First-principles data

gas-phase dissociation YCl2(OMe)⁺ → YCl2 + OCH3⁺ (rearranged) / ωB97M-V//ωB97X-D3(BJ) (remark: not checked against measurements) / 0 K dissociation energy 2.47 eV
gas-phase dissociation GaMeEt⁻ → GaMe + C2H5⁻ / ωB97M-V//ωB97X-D3(BJ) (remark: not checked against measurements) / 0 K dissociation energy 2.41 eV
the gas-phase dissociation RhCp(CO)(NCMe)⁺ → Rh(CO)(NCMe) + Cp⁺, NCMe: acetonitrile / ωB97M-V//ωB97X-D3(BJ) (remark: not checked against measurements) / 0 K dissociation energy 5.20 eV
gas-phase dissociation Ti(NCO)(OMe)3⁻ → Ti(OMe)3 + NCO⁻ / ωB97M-V//ωB97X-D3(BJ) (remark: not checked against measurements) / 0 K dissociation energy 1.90 eV
gas-phase dissociation SeH(SMe)⁻ → SeH + SMe⁻ / ωB97M-V//ωB97X-D3(BJ) (remark: not checked against measurements) / 0 K dissociation energy 1.12 eV
gas-phase dissociation SnMe2(SiH3)⁻ → SnMe(SiH3)⁻ + CH3 / ωB97M-V//ωB97X-D3(BJ) (remark: not checked against measurements) / 0 K dissociation energy 2.37 eV
F atom loss from gas-phase MoHF5⁻ to give MoHF4⁻ / ωB97M-V//ωB97X-D3(BJ) (remark: not checked against measurements) / 0 K dissociation energy 3.89 eV
loss of O⁺ from gas-phase AsO2F⁺ leaving neutral AsOF / ωB97M-V//ωB97X-D3(BJ) (remark: not checked against measurements) / 0 K dissociation energy 4.03 eV
the gas-phase dissociation n-Si4H10⁻ → SiH3SiHSiH2SiH3 + H⁻, parent molecule: tetrasilane / ωB97M-V//ωB97X-D3(BJ) (remark: not checked against measurements) / 0 K dissociation energy 3.02 eV
Cl loss from GeF2Cl2⁺ to give GeF2Cl⁺ in the gas phase / ωB97M-V//ωB97X-D3(BJ) (remark: not checked against measurements) / 0 K dissociation energy 1.23 eV
gas-phase elimination of an atomic fluorine anion from C6F12O⁻ to leave CF3CFC(O)CF(CF3)2, parent molecule: perfluoro(2-methyl-3-pentanone) / ωB97M-V//ωB97X-D3(BJ) (remark: not checked against measurements) / 0 K dissociation energy 2.88 eV
gas-phase dissociation Ti(OtBu)3⁻ → Ti(OtBu)2 + OtBu⁻ / ωB97M-V//ωB97X-D3(BJ) (remark: not checked against measurements) / 0 K dissociation energy 3.15 eV
gas-phase OH elimination from PO2(OH)⁻ yielding PO2⁻ / ωB97M-V//ωB97X-D3(BJ) (remark: not checked against measurements) / 0 K dissociation energy 2.41 eV
gas-phase dissociation ZnH(OtBu)⁺ → Zn(OtBu)⁺ + H / ωB97M-V//ωB97X-D3(BJ) (remark: not checked against measurements) / 0 K dissociation energy 2.61 eV
the gas-phase dissociation Hf(OtBu)2⁺ → Hf(OtBu) + OtBu⁺ (rearranged) / ωB97M-V//ωB97X-D3(BJ) (remark: not checked against measurements) / 0 K dissociation energy 5.08 eV
the gas-phase dissociation CF3OCF=CF2⁻ → CF3O⁻ + C2F3, parent molecule: perfluoro(methyl vinyl ether) / ωB97M-V//ωB97X-D3(BJ) (remark: not checked against measurements) / 0 K dissociation energy 0.67 eV
dissociation of Hf(NH2)4⁺ into Hf(NH2)3⁺ and NH2 in the gas phase / ωB97M-V//ωB97X-D3(BJ) (remark: not checked against measurements) / 0 K dissociation energy 2.08 eV
the gas-phase dissociation Me2S⁺ → CH3SCH2⁺ + H, parent molecule: dimethyl sulfide / ωB97M-V//ωB97X-D3(BJ) (remark: not checked against measurements) / 0 K dissociation energy 2.34 eV
gas-phase OH elimination from ZrCl(OH)3⁻ yielding ZrCl(OH)2⁻ / ωB97M-V//ωB97X-D3(BJ) (remark: not checked against measurements; the ion is at best metastable; a dipole-bound anion wouldn't show in this basis) / 0 K dissociation energy 4.76 eV
BiF⁻(g) → Bi⁻(g) + F(g) / ωB97M-V//ωB97X-D3(BJ) (remark: not checked against measurements) / 0 K dissociation energy 4.28 eV
loss of F⁺ from gas-phase ReOF2⁺ leaving neutral ReOF / ωB97M-V//ωB97X-D3(BJ) (remark: not checked against measurements; a ground state's spin is unsure) / 0 K dissociation energy 13.17 eV
the gas-phase dissociation AlCl2(NH3)⁺ → AlCl(NH3) + Cl⁺ / ωB97M-V//ωB97X-D3(BJ) (remark: not checked against measurements) / 0 K dissociation energy 10.53 eV
gas-phase dissociation AcOtBu⁺ → CH3C(O)OC(CH3)2 + CH3⁺, parent molecule: tert-butyl acetate / ωB97M-V//ωB97X-D3(BJ) (remark: not checked against measurements) / 0 K dissociation energy 3.97 eV
Cl loss from TeCl2⁺ to give TeCl⁺ in the gas phase / ωB97M-V//ωB97X-D3(BJ) (remark: not checked against measurements) / 0 K dissociation energy 2.58 eV